Computed values

We ran PBE on Hf₂P₃I₃ (No. 6) (-0.8% (001) biaxial strain) and found that its density of states within about 0.2 eV of the Fermi energy is 0.206 states/eV per atom.
We ran SevenNet-l3i5 (machine-learned potential) on Ni₄Cd₃Si₃ (No. 6) and found that its volume per atom is 15.1 A^3/atom.
We ran PBEsol on LiZn5O3F5 (R3m) and found that its computed Eg (direct) is 1.889 eV.
We ran PET-OMat-S (machine-learned potential) on InGa₄PSb₄ (No. 160) (+1% (10-10) biaxial strain) and found that its volume per atom is 29.8 A^3/atom.
When NbWS4 (P-6m2) is calculated with PBE, the density of states within about 0.2 eV of the Fermi energy is 0.421 states/eV per atom.
We ran LDA on Ag₃Cu₃Al₂ (No. 25) and found that its density of states within about 0.2 eV of the Fermi energy is 0.322 states/eV per atom.
We ran PBEsol on FeCoB (Cm) (+1.6% uniaxial strain along [010]) and found that its magnetic moment per atom is 0.94 μB/atom.
When rock-salt CaS (6 GPa) is calculated with r2SCAN, the melting temperature Tm is 3533 K. Experimentally, CaS (cubic, Fm-3m) at ambient pressure has a melting point of 2525 °C, or 2798 K.
When 2H-SiC (P63mc) (+0.75% biaxial strain in the (10-10) plane) is calculated with TPSS, the computed Eg (direct) is 4.106 eV. When unstrained SiC (3C, F-43m) is measured, the smallest direct gap is 6.0 eV (298 K).
When rock-salt LiCl (Fm-3m) (+2% biaxial strain in the (001) plane, other dimensions held) is calculated with PBE (remark: doubtful), the hole effective mass mh* harmonically averaged over directions is 1.220 m_0.
When Cs₃BiCl₆ (No. 225) is calculated with PBEsol, the formation energy per atom is -1.65 eV atom⁻¹.
We ran r2SCAN+rVV10 on FeNiO₂ (No. 123) (-2.25% biaxial strain in (001), no Poisson relaxation) and found that its density of states within about 0.2 eV of the Fermi energy is 0.635 states/eV per atom, its mean Fermi speed is 1.528 10⁵ m/s, its spin polarization near the Fermi level is -100 % and its highest spin moment of any atom is 3.785 μ_B.